Simulation summary

[the study of a defect (r²SCAN, against HSE06's band edges)] MgZrO3 (space group R3c), interstitial N: mid-gap defect formation energy in the most favourable chemical-potential limit = 5.63 eV, ΔEf of the interstitial (EF at mid-gap, μ of the pure element) = 4.60 eV
[r2SCAN meta-GGA] PtAuGa2 (space group P-3m1): atomic volume = 17.9 Å³ per atom
[a fit to the RPA's screening (on r²SCAN's bands)] As4Se4 (space group P21/c): reciprocal screening length = 1.19 Å⁻¹
[r2SCAN meta-GGA] Li2MgIr (space group P-43m), (100) surface: surface energy = 1.12 J m-2